DFT results

* Ba4 Hf3 S10 in I4/mmm, Bi substituting for Hf (site 2 of 2), on 1 of 6 sublattice sites: r2SCAN lattice constant a 5.030 Å, lattice constant c 35.80 Å, mean distance from the doped site to its 6 nearest neighbours 2.670 Å, change in volume per atom 2.900 %
* Sc2Ge2Se5 in Cm: HSE06 lattice constant a 12.41 Å, lattice constant b 5.522 Å, lattice constant c 8.797 Å, density 4.879 g/cm³, mean distance to the nearest neighbour 2.618 Å, β of the conventional cell 134.7 °